compound  space group  system  theory  result
Pt₃Cu₄  R3m, #160  under biaxial strain of +1% in the (0001) plane  GGA-PBEsol  DOS within ~0.2 eV of EF 0.519 states/eV per atom; strain energy 3.230 meV/atom; average in-plane stress (σxx + σyy)/2 (tensile > 0) 3.788 GPa
MgZnSe₂  I4̄2d, #122  -  HSE06@PBE  computed energy gap 2.96 eV